First-principles data

According to PET-MAD-S 1.6 (machine-learned potential), Al2 Ge1 Mg1 N4 (I4̄2m, #121) (remark: without LO-TO splitting) has an ω_max(Γ) of 735 cm-1.